Simulation summary

Q: What does DFT-HSE06 give for TiIr2Al5 (I4/mmm)?
A: The lowest optical phonon at the zone centre (negative if imaginary) is 114.5 cm⁻¹.